Relaxed structures from a DFT study of a Si vacancy near the interface of HfO2/SiO2 on Si0.75Ge0.25(001) strained to Si

They can include metastable forms and reference structures, such as a clean host or a free molecule. Learned potentials proposed many of the starting structures, and made any amorphous part.

A periodic cell (Ge22H4Hf33O130Si99, charge +2), relaxed in HSE06:
288
Lattice="10.8885 0 0 0 10.8885 0 1.0626 -0.3853 38.1647" pbc="T T T"
O 2.817 2.834 0.135
Si 4.048 3.89 0.209
O 8.379 8.13 0.225
Si 9.491 9.302 0.217
Si 1.599 1.788 0.323
Si 2.04 7.093 0.274
Si 4.128 9.426 0.33
Si 7.519 1.82 0.47
Si 9.149 3.592 0.483
Si 7.209 7.053 0.463
Si 0.288 8.175 1.499
Ge 2.865 0.087 1.583
Si 5.707 2.802 1.616
Si 3.102 5.543 1.644
Si 8.503 0.087 1.682
Ge 8.302 5.4 1.743
Ge 0.066 2.775 1.781
Ge 5.637 8.324 1.801
Si 4.32 1.433 2.907
Si 9.828 6.81 2.914
Ge 1.597 4.219 2.958
Si 1.541 9.54 2.986
Si 6.936 4.094 3.144
Si 4.381 6.805 3.138
Si 9.8 1.294 3.18
Ge 6.989 9.858 3.21
Ge 2.968 2.715 4.397
Si 8.337 2.668 4.389
Si 0.181 5.475 4.434
Si 2.903 8.162 4.351
Ge 8.41 8.177 4.378
Si 5.664 5.442 4.539
Si 0.264 10.821 4.481
Ge 6.897 1.134 5.55
Si 1.584 1.345 5.796
Si 9.717 4.045 5.772
Si 4.297 4.057 5.816
Si 1.574 6.785 5.762
Si 7.064 6.794 5.821
Si 9.793 9.464 5.795
Si 4.089 9.313 6.018
Si 5.591 2.568 7.049
Si 0.204 2.698 7.149
Ge 8.349 10.79 7.114
Si 2.959 0.068 7.196
Ge 2.914 5.417 7.174
Si 8.406 5.413 7.166
Si 5.701 8.118 7.218
Ge 11.087 8.071 7.186
Ge 6.99 3.972 8.446
Si 9.723 1.326 8.489
Si 4.334 1.35 8.591
Si 1.536 4.051 8.553
Si 4.304 6.739 8.573
Si 9.72 6.729 8.606
Ge 1.591 9.476 8.553
Si 7.023 9.486 8.595
Si 5.7 -0.017 9.942
Si 11.03 -0.049 9.88
Ge 8.358 2.635 9.932
Si 2.953 2.75 9.897
Si 5.648 5.353 9.901
Si 11.098 5.391 9.954
Ge 2.988 8.12 9.983
Si 8.368 8.113 9.952
Si 1.55 1.339 11.105
Si 9.694 4.059 11.274
Si 1.561 6.749 11.33
Si 6.984 6.739 11.26
Si 4.387 9.519 11.298
Si 9.706 9.485 11.339
Si 7.008 1.292 11.399
Si 4.311 4.058 11.354
Ge 2.952 0.058 12.501
Ge 11.048 2.594 12.528
Ge 8.329 5.414 12.693
Si 2.988 5.487 12.696
Ge 5.689 8.114 12.73
Si 11.099 8.127 12.674
Si 8.344 -0.084 12.784
Si 5.662 2.68 12.758
Ge 1.561 4.018 13.852
Si 1.644 9.542 13.863
Si 4.283 1.286 14.066
Si 9.762 1.259 14.056
Si 9.742 6.798 14.063
Si 6.975 4.049 14.162
Si 4.237 6.864 14.184
Ge 7.042 9.453 14.324
Si 2.635 2.462 15.224
Si 10.916 5.156 15.21
Si 0.543 0.121 15.287
Si 8.7 2.908 15.316
Si 3.257 8.727 15.345
Si 5.062 10.363 15.367
Si 5.836 5.711 15.454
Si 8.263 7.779 15.627
O 1.564 1.325 15.684
O 9.81 4.045 15.736
O 7.072 6.697 15.844
H 0.8 5.756 16.314
O 8.175 2.141 16.648
O 3.031 3.274 16.556
O 11.196 10.198 16.682
H 5.332 -0.091 16.765
O 2.482 8.627 16.805
O 5.106 5.386 16.86
O 8.908 8.034 17.103
Si 1.282 9.332 17.679
O 6.48 3.532 17.977
Si 7.854 2.691 18.148
Si 2.576 3.35 18.116
O 10.041 5.882 18.132
O 1.063 3.961 18.22
Si 5.316 4.615 18.267
O 11.228 8.211 18.348
Si 9.794 7.465 18.361
O 9.221 3.451 18.604
O 2.651 1.867 18.712
O 3.828 4.172 18.76
Si 10.495 4.466 18.806
O 1.959 10.243 18.819
O 7.426 1.498 19.115
O 5.948 5.527 19.435
Si 2.047 0.734 19.68
O 9.02 7.722 19.776
O 11.431 1.236 20.034
O 6.641 10.069 20.123
Si 7.507 0.538 20.407
O 10.697 4.707 20.369
O 9.103 0.255 20.582
O 2.912 0.569 21.019
Si 6.367 5.175 20.967
Si 10.366 1.019 21.207
O 7.806 4.52 21.241
Si 9.187 7.977 21.379
Hf 5.976 8.796 21.461
O 5.256 4.158 21.593
O 6.357 6.653 21.647
O 10.349 8.939 21.75
O 7.052 1.202 21.793
O 3.231 5.759 21.831
O 10.014 2.406 22.041
Hf 9.692 4.455 21.994
O 4.132 8.228 22.031
O 9.3 6.566 22.223
O 7.839 8.551 22.184
O 2.834 3.147 22.327
O 1.539 7.704 22.309
Si 3.867 4.369 22.358
O 11.014 0.272 22.49
Si 2.999 7.19 22.53
O 5.396 10.259 22.737
Hf 3.116 1.04 22.937
O 11.257 4.806 23.306
Hf 0.681 9.234 23.282
O 2.574 9.961 23.439
Hf 7.557 6.637 23.48
Hf 6.559 0.851 23.686
O 4.871 1.94 23.73
O 1.562 1.824 23.876
O 3.821 4.599 24.012
O 6.449 5.015 23.988
Hf 10.415 1.546 24.104
O 8.834 4.866 24.099
O 8.385 1.991 24.158
O 3.331 7.214 24.203
O 5.86 7.613 24.193
Hf 1.821 3.834 24.335
Hf 4.422 9.197 24.286
O 11.44 7.833 24.817
Hf 10.404 6.037 24.885
O 8.705 7.442 24.936
O 10.622 10.62 24.894
Hf 5.018 5.925 25.149
O 6.192 10.162 25.058
O 3.684 0.343 25.223
Hf 7.478 3.613 25.176
O 10.981 3.068 25.417
O 1.352 5.489 25.614
O 6.552 1.685 25.686
Hf 4.513 2.202 25.86
O 2.688 3.015 26.055
O 5.563 4.018 26.097
Hf 2.131 7.323 26.168
O 3.683 8.781 26.182
O 6.671 6.285 26.491
O 3.731 6.035 26.672
O 8.589 9.776 26.675
O 9.764 6.005 26.763
Hf 6.809 -0.235 26.913
Hf 8.279 7.591 26.934
Hf 10.507 10.439 26.944
O 1.434 0.785 27.029
O 1.258 9.131 27.031
O 7.961 3.764 27.074
Hf 2.998 10.483 27.061
O 9.907 1.467 27.21
Hf 0.912 2.723 27.315
O 4.662 0.919 27.509
O 6.492 8.834 27.729
Hf 6.486 4.934 28.054
O 1.904 6.9 28.227
O 9.957 7.942 28.175
O 7.232 1.152 28.344
O 10.361 3.925 28.372
Hf 8.846 2.51 28.538
O 2.217 3.791 28.489
O 4.882 3.699 28.638
Hf 3.354 5.477 28.649
O 8.007 6.181 28.707
Hf 9.939 5.875 28.893
O 5.19 6.413 29.013
O 2.753 9.716 29.026
O 10.599 10.335 29.032
Hf 0.813 8.523 29.13
Hf 5.565 1.893 29.351
O 0.893 1.881 29.534
O 7.271 3.479 29.574
Hf 5.751 8.346 29.55
O 5.37 10.49 29.805
O 3.707 1.521 30.075
O 11.029 6.962 30.286
O 9.232 1.876 30.436
Hf 2.328 2.982 30.369
O 2.86 5.124 30.543
O 7.357 8.226 30.55
Hf 10.864 0.497 30.734
Hf 3.576 10.374 30.672
O 9.517 4.643 30.955
O 0.902 9.375 31.043
O 4.399 8.498 31.073
O 5.842 2.494 31.413
Hf 7.902 3.254 31.55
O 1.926 0.866 31.771
O 1.048 3.702 31.851
Si 7.695 8.435 32.109
O 3.501 3.413 32.231
Si 10.568 4.51 32.159
O 7.066 4.931 32.292
Hf 11.14 7.883 32.285
O 9.87 0.101 32.445
O 2.384 7.235 32.432
O 9.155 7.884 32.387
O 7.442 9.981 32.487
Hf 2.499 5.209 32.607
Si 4.814 2.612 32.669
O 7.824 1.741 32.831
O 11.227 5.836 32.787
O 6.5 7.612 32.94
O 3.199 9.863 32.877
Si 8.403 0.267 33.082
O 4.229 1.151 33.082
O 4.721 5.975 33.133
Hf 4.047 7.978 33.11
Si 2.726 0.495 33.15
O 9.783 3.628 33.308
Si 6.367 5.965 33.275
O 5.423 3.32 34.015
O 11.185 8.708 34.115
O 1.901 0.821 34.471
O 2.411 5.226 34.589
O 8.264 0.07 34.714
O 7.162 5.876 34.712
Si 9.972 3.464 34.942
O 3.41 7.647 34.997
O 11.502 2.92 35.311
O 3.487 2.547 35.542
O 8.811 2.499 35.492
Si 5.111 2.79 35.522
O 9.259 7.475 35.474
Si 10.758 8.144 35.54
Si 1.949 1.981 35.595
O 9.574 4.91 35.553
Si 2.439 6.481 35.587
Si 7.809 1.239 35.712
O 6.198 1.573 35.695
Si 8.45 6.09 35.672
O 11.835 7.015 35.962
O 5.456 3.779 36.795
O 10.794 9.234 36.805
O 1.872 1.26 37.064
O 2.881 5.901 37.066
O 8.109 0.757 37.234
O 7.803 6.095 37.188
H 5.873 9.605 37.307
H 10.769 3.67 37.37
O 4.108 7.919 38.036

A periodic cell (Ge22H4Hf33O130Si99, charge -3, net moment 1 μB), relaxed in HSE06:
288
Lattice="10.8885 0 0 0 10.8885 0 1.0626 -0.3853 38.1647" pbc="T T T"
O 2.83 2.779 0.074
O 8.354 8.098 0.134
Si 4.055 3.843 0.265
Si 1.947 7.023 0.328
Si 4.024 9.317 0.262
Si 9.449 9.293 0.253
Si 1.614 1.735 0.364
Si 7.556 1.858 0.493
Si 9.193 3.616 0.525
Si 7.194 7.013 0.461
Ge 2.883 0.035 1.556
Si 5.704 2.738 1.636
Si 0.237 8.164 1.551
Si 8.433 0.069 1.687
Si 3.074 5.497 1.675
Ge 5.576 8.245 1.685
Ge 0.078 2.726 1.817
Ge 8.286 5.395 1.783
Si 4.595 1.075 2.93
Ge 1.632 4.13 3.04
Si 9.746 6.859 2.991
Si 1.565 9.51 3.011
Si 4.329 6.82 3.145
Ge 6.634 10.011 3.062
Si 9.728 1.288 3.218
Si 6.936 4.048 3.182
Ge 3.123 2.544 4.368
Ge 8.228 8.332 4.362
Si 8.287 2.637 4.526
Si 0.195 5.495 4.455
Si 5.653 5.453 4.522
Si 2.977 8.244 4.455
Si 0.258 10.829 4.473
Ge 6.717 1.074 5.55
Si 4.474 9.691 5.647
Si 1.592 6.84 5.727
Si 1.633 1.309 5.812
Si 4.325 4.028 5.814
Si 9.721 4.06 5.758
Si 7.011 6.847 5.838
Si 9.72 9.532 5.791
Si 3.031 -0.042 7.13
Ge 8.321 0.038 7.122
Si 5.676 2.627 7.098
Si 0.229 2.707 7.133
Ge 2.921 5.439 7.136
Si 8.404 5.453 7.148
Ge 11.071 8.117 7.147
Si 5.6 8.216 7.144
Si 9.749 1.341 8.507
Si 4.32 1.365 8.531
Si 1.554 4.074 8.532
Ge 6.974 4.056 8.482
Si 4.332 6.79 8.526
Si 7.019 9.503 8.536
Ge 1.582 9.552 8.516
Si 9.722 6.77 8.583
Si 5.699 0.006 9.898
Si 11.041 -0.03 9.893
Ge 8.366 2.679 9.918
Si 2.965 2.756 9.875
Si 5.635 5.42 9.914
Si 11.102 5.419 9.931
Ge 2.961 8.139 9.93
Si 8.358 8.155 9.928
Si 1.565 1.358 11.107
Si 4.317 4.079 11.339
Si 9.707 4.083 11.264
Si 1.569 6.777 11.313
Si 6.984 6.786 11.258
Si 4.379 9.536 11.255
Si 9.7 9.514 11.334
Si 7.01 1.312 11.371
Ge 2.966 0.071 12.494
Ge 11.067 2.622 12.521
Si 5.668 2.695 12.743
Ge 8.334 5.442 12.672
Si 2.989 5.504 12.686
Ge 5.686 8.158 12.72
Si 11.1 8.15 12.664
Si 8.343 -0.055 12.779
Ge 1.576 4.037 13.866
Si 1.651 9.559 13.87
Si 4.299 1.294 14.061
Si 9.778 1.282 14.05
Si 6.987 4.068 14.144
Si 9.747 6.813 14.055
Si 4.246 6.883 14.175
Ge 7.043 9.484 14.327
Si 2.652 2.465 15.216
Si 10.918 5.171 15.203
Si 0.557 0.144 15.292
Si 8.715 2.932 15.297
Si 3.269 8.743 15.346
Si 5.853 5.728 15.436
Si 5.066 10.38 15.38
Si 8.264 7.794 15.607
O 1.577 1.345 15.724
O 9.815 4.066 15.778
O 7.075 6.715 15.889
H 0.785 5.773 16.322
O 8.188 2.164 16.648
O 3.071 3.246 16.582
O 11.218 10.237 16.721
H 5.301 -0.088 16.794
O 2.503 8.649 16.837
O 5.138 5.378 16.868
O 8.925 8.024 17.107
Si 1.302 9.354 17.69
O 6.498 3.524 18.041
Si 7.876 2.682 18.143
Si 2.61 3.328 18.123
O 10.078 5.874 18.167
O 1.09 3.933 18.25
Si 5.331 4.617 18.267
Si 9.817 7.462 18.344
O 11.241 8.228 18.368
O 9.24 3.435 18.64
O 2.697 1.863 18.768
O 3.847 4.175 18.778
Si 10.522 4.448 18.812
O 1.973 10.238 18.874
O 7.45 1.471 19.103
O 5.955 5.526 19.456
Si 2.099 0.726 19.735
O 9.03 7.691 19.773
O 0.6 1.245 20.102
O 6.687 10.018 20.096
Si 7.563 0.485 20.366
O 10.723 4.682 20.385
O 9.164 0.212 20.499
Si 6.388 5.152 20.974
O 2.951 0.565 21.082
Si 10.373 0.992 21.211
O 7.827 4.506 21.267
Si 9.22 7.94 21.366
Hf 6.013 8.759 21.443
O 5.28 4.138 21.612
O 6.38 6.629 21.663
O 10.4 8.886 21.718
O 7.158 1.117 21.781
O 3.267 5.726 21.871
O 9.998 2.374 22.041
Hf 9.732 4.423 22.008
O 4.156 8.2 22.035
O 9.331 6.54 22.232
O 7.877 8.523 22.176
O 2.846 3.133 22.338
O 1.562 7.664 22.319
Si 3.897 4.332 22.393
O 10.925 0.215 22.52
Si 3.024 7.163 22.543
O 5.468 10.197 22.722
Hf 3.153 1.081 23.029
O 11.277 4.751 23.334
Hf 0.698 9.211 23.278
O 2.577 9.929 23.435
Hf 7.587 6.613 23.484
O 5.023 1.932 23.611
Hf 6.628 0.803 23.671
O 1.482 1.791 23.847
O 6.462 5.007 24.003
Hf 10.393 1.512 24.128
O 3.875 4.545 24.055
O 8.844 4.854 24.117
O 8.386 1.991 24.158
O 3.355 7.19 24.212
O 5.882 7.597 24.19
Hf 4.433 9.183 24.254
Hf 1.862 3.734 24.395
O 11.452 7.809 24.81
Hf 10.438 6 24.893
O 8.718 7.437 24.939
O 10.607 10.584 24.919
O 3.685 0.36 25.139
O 6.169 10.143 25.064
Hf 7.466 3.591 25.179
Hf 5.037 5.931 25.162
O 10.962 3.039 25.456
O 1.374 5.481 25.634
O 6.544 1.676 25.669
Hf 4.459 2.263 25.684
O 5.574 4.04 26.13
O 2.635 3.013 26.181
Hf 2.139 7.324 26.175
O 3.676 8.804 26.159
O 6.671 6.309 26.499
O 3.75 6.053 26.686
O 8.542 9.792 26.685
O 9.777 6.014 26.772
Hf 6.731 -0.201 26.914
Hf 8.274 7.613 26.929
O 1.405 0.765 27.022
O 1.251 9.121 27.029
Hf 10.476 10.405 26.962
Hf 3.006 10.519 27.028
O 7.961 3.773 27.069
O 9.881 1.439 27.237
Hf 0.896 2.708 27.358
O 4.662 0.894 27.459
O 6.453 8.851 27.732
Hf 6.477 4.94 28.052
O 1.922 6.917 28.234
O 9.954 7.98 28.155
O 7.208 1.164 28.354
O 10.334 3.926 28.38
Hf 8.824 2.51 28.536
O 2.158 3.844 28.537
O 4.853 3.74 28.665
Hf 3.36 5.481 28.667
O 8.004 6.199 28.698
Hf 9.931 5.88 28.889
O 5.198 6.427 29.018
O 2.756 9.74 29.002
Hf 0.824 8.529 29.128
O 10.599 10.336 29.052
Hf 5.528 1.907 29.326
O 0.899 1.882 29.531
O 7.256 3.495 29.563
Hf 5.729 8.363 29.553
O 5.356 10.514 29.818
O 3.679 1.528 30.045
O 11.027 6.97 30.263
O 9.239 1.892 30.426
Hf 2.326 3.002 30.381
O 7.343 8.241 30.537
O 2.894 5.143 30.563
Hf 10.866 0.505 30.742
Hf 3.555 10.38 30.676
O 9.505 4.667 30.931
O 0.924 9.377 31.044
O 4.371 8.508 31.066
O 5.814 2.516 31.392
Hf 7.887 3.262 31.547
O 1.918 0.867 31.771
O 1.032 3.719 31.829
Si 10.548 4.522 32.142
Si 7.687 8.43 32.099
O 3.48 3.403 32.239
O 7.044 4.941 32.256
O 9.152 7.881 32.343
Hf 11.142 7.898 32.312
O 9.851 0.102 32.428
O 2.37 7.237 32.438
O 7.436 9.973 32.482
Hf 2.489 5.209 32.63
Si 4.806 2.614 32.677
O 7.794 1.724 32.775
O 11.212 5.845 32.771
O 6.493 7.609 32.923
O 3.182 9.858 32.879
O 4.229 1.131 33.03
Si 8.386 0.267 33.083
O 4.713 5.977 33.12
Hf 4.024 7.974 33.148
Si 2.72 0.495 33.159
O 9.761 3.616 33.26
Si 6.361 5.961 33.27
O 5.414 3.313 34.016
O 11.146 8.737 34.105
O 1.896 0.811 34.469
O 2.406 5.215 34.582
O 8.252 0.087 34.7
O 7.168 5.862 34.679
Si 9.97 3.457 34.921
O 3.393 7.603 34.992
O 11.494 2.898 35.252
O 8.772 2.518 35.41
O 9.232 7.478 35.406
O 3.475 2.541 35.483
O 9.601 4.926 35.466
Si 1.944 1.967 35.621
Si 5.101 2.789 35.554
Si 2.406 6.448 35.628
Si 10.722 8.161 35.552
Si 7.8 1.251 35.729
O 6.186 1.559 35.656
Si 8.457 6.081 35.664
O 11.796 7.002 35.874
O 5.447 3.764 36.806
O 10.777 9.221 36.801
O 1.869 1.256 37.062
O 2.766 5.834 37.085
O 8.146 0.801 37.218
O 7.831 6.028 37.15
H 5.728 9.48 37.198
H 10.768 3.691 37.383
O 3.958 7.851 37.95
